DFT results

The band of the bend of CH bonded to two C and Ru (mixed with the C-C stretch of CH bonded to two C and Ru; the 3rd highest in wavenumber of 6 such; 2 modes per cell) at the reacting site after the step Si-H* + RuCp2 → Si-Ru(C5H5)* + CpH on H/Si(100)-(2×1) at 1 ML coverage (one H on each dimerized Si) (1.2 nm² cell) was studied in rev-vdW-DF2 (remark: not checked against measurements; the product may have lower forms), where its IIR per cell (E ⊥ surface) equals 0.1 km/mol.
Within DFT (PBEsol), the band of the antisymmetric deformation of CH3 bonded to C (2 modes per cell) at the reacting site after the step O-SiMe3* + ZnEt2 → O-ZnEt* + SiMe3Et (earlier: SiMe3(NMe2) binds at O-H and loses NMe2 as HNMe2) on low-cristobalite SiO2(101) (single-silanol coverage: 4.9 nm⁻²) (1.6 nm² cell) (remark: not checked against measurements; the product may have lower forms; rough, from few k-points) is found to have an IIR per cell (in-plane, x + y) of 5.8 km/mol.
Within rev-vdW-DF2, the band of the C-C stretch of CH3 bonded to C (the 3rd highest in wavenumber of 3 such; 2 modes per cell) at the reacting site after the step N-H* + Mo(NtBu)2(NMe2)2 → N-Mo(NtBu)2(NMe2)* + HNMe2 on β-Si3N4(0001) (NH2: 6.0 nm⁻², NH: 6.0 nm⁻²) (1.5 nm² cell) (remark: not checked against measurements; the product may have lower forms) is found to have an IIR per cell (E ⊥ surface) of 0.6 km/mol.
The band of the symmetric Zn-O stretch of O bonded to Al and three Zn (mixed with the motion of the slab's own bonds; one mode per cell) at the reacting site before the step AlMe2* → AlMe* + Me* (earlier: AlMe3 monomer dissociates at its bond to Me) on bare amorphous InGaZnO4 (1.2 nm² cell) was studied in DFT (PBEsol) (remark: not checked against measurements; one small patch, and a learned potential made the glass; less sure, as it couples to atoms that were held), where its IIR per cell (E ⊥ surface) equals 9.3 km/mol.